First-principles data

| formula | symmetry | method | result |
|---|---|---|---|
| cesium tetragermanate | P63/m | DFT-r2SCAN | 2p orbital population per O atom (occupied states) 5.1; centre of gravity of the occupied O 2p states with respect to the top of the valence band -2.29 eV |
| intermetallic Y2CuAu3 | P4mm | DFT-r2SCAN | 4d orbital population per Y atom (occupied states) 2.3; barycentre of the filled part of the Y 4d band referenced to the Fermi energy -2.85 eV; 3d orbital population per Cu atom (occupied states) 9.8; barycentre of the filled part of the Cu 3d band referenced to the Fermi energy -2.84 eV; 5d orbital population per Au atom (occupied states) 9.6; barycentre of the filled part of the Au 5d band referenced to the Fermi energy -4.94 eV |
| TiZn2Al | P4/mmm | DFT-r2SCAN | 3d orbital population per Ti atom (occupied states) 3.3; barycentre of the filled part of the Ti 3d band referenced to the Fermi energy -1.45 eV; 3d orbital population per Zn atom (occupied states) 9.9; barycentre of the filled part of the Zn 3d band referenced to the Fermi energy -7.43 eV; 3p orbital population per Al atom (occupied states) 2.9; barycentre of the filled part of the Al 3p band referenced to the Fermi energy -3.35 eV |
| yttrium ruthenium germanide (YRuGe) | Pnma | DFT-r2SCAN | 4p orbital population per Ge atom (occupied states) 2.8; barycentre of the filled part of the Ge 4p band referenced to the Fermi energy -3.11 eV |